hydroxylated (101) face of α-cristobalite SiO₂ with 4.9 OH nm⁻² present as single silanols, band of the antisymmetric C-H stretch of CH3 bonded to C (the higher in wavenumber of 2 such; one mode per cell) at the reacting site after the step O-MoCl4* + BEt3 → O-MoEtCl3* + BEt2Cl (earlier: MoCl5 binds at O-H and loses Cl as HCl), lateral cell size 1.6 nm² by GGA-PBEsol (remark: such values missed their lab check in r2SCAN+rVV10; the product may have lower forms) → harmonic wavenumber 3006 cm-1